Calculated properties

Ni$_{3}$Be$_{2}$Si$_{2}$ [R-3m] was studied in r²SCAN, where its resistivity at 300 K equals 7.3 μΩ cm.
YMgHgIn [F-43m] was studied in r²SCAN, where its resistivity at 300 K equals 25.1 μΩ cm.
Within r²SCAN, Ca2AuPb [P4/mmm] is found to have a resistivity at 300 K of 15.3 μΩ cm.
Ti6C [R-3m] was studied in PBEsol, where its resistivity at 300 K equals 61.4 μΩ cm.
LaAgAl$_{4}$Ge$_{2}$ [R-3m] was studied in PBEsol, where its resistivity at 300 K equals 19.3 μΩ cm.
B2 HoHg was studied in r²SCAN, where its resistivity at 300 K equals 33.1 μΩ cm.
Within PBEsol, RhIn$_{2}$ [Fm-3m] is found to have a resistivity at 300 K of 7.6 μΩ cm.
Li$_{2}$LaAl$_{4}$ [R-3m] was studied in r²SCAN, where its resistivity at 300 K equals 31.5 μΩ cm.
CaAg$_{5}$P [P4/nmm] was studied in PBEsol, where its resistivity at 300 K equals 7.6 μΩ cm.
TaMoTc2 [Fm-3m] was studied in r²SCAN, where its resistivity at 300 K equals 26.6 μΩ cm.
Within r²SCAN, CaPtH2 [P4/mmm, no. 123] is found to have a resistivity at 300 K of 8.2 μΩ cm.
La$_{2}$Cu$_{2}$Br [P-6m2] was studied in PBEsol, where its resistivity at 300 K equals 90.9 μΩ cm.
HfMoB2 [Amm2] was studied in PBEsol, where its resistivity at 300 K equals 16.0 μΩ cm.
C15 ScAl$_{2}$ was studied in PBEsol, where its resistivity at 300 K equals 18.9 μΩ cm.
MgTi$_{3}$N$_{4}$ [R-3m] was studied in PBEsol, where its resistivity at 300 K equals 49.3 μΩ cm.
Within r²SCAN, Mo$_{3}$SiP$_{2}$ [P-62m] is found to have a resistivity at 300 K of 19.9 μΩ cm.
Within PBEsol, ordered Cs$_{0.5}$Na$_{0.5}$Hg$_{2}$ [P6/mmm] is found to have a resistivity at 300 K of 56.1 μΩ cm.
C15 CaPd2 [Fd-3m] was studied in PBEsol, where its resistivity at 300 K equals 18.1 μΩ cm.
Within r²SCAN, RbAlSn [P4/nmm] is found to have a resistivity at 300 K of 64.7 μΩ cm.
Within PBEsol, LiNiAlSi [F-43m] is found to have a resistivity at 300 K of 14.8 μΩ cm.
Pa2PbC [P63/mmc] was studied in PBEsol, where its resistivity at 300 K equals 20.4 μΩ cm.
LiPd2In [I4/mmm] was studied in r²SCAN, where its resistivity at 300 K equals 4.6 μΩ cm.
ThCo$_{2}$B$_{2}$N [I4/mmm] was studied in r²SCAN, where its resistivity at 300 K equals 22.4 μΩ cm.
Within PBEsol, LiYCu$_{2}$Al$_{2}$ [Cmmm] is found to have a resistivity at 300 K of 18.1 μΩ cm.